First-principles data

Crystal & Space group & Case & Method & Bader charge of the Pb atom in charge state +2 [e] & Bader charge of the Pb atom in charge state +1 [e] & Bader charge of the Pb atom in charge state 0 [e] & Bader charge of the Pb atom in charge state -2 [e] & Bader charge of the Pb atom in charge state -3 [e] \\
\hline
CaF2 & Fm-3m & Pb on Ca's site & r²SCAN & 2.52 & 2.03 & 1.61 & 0.28 & -0.46 \\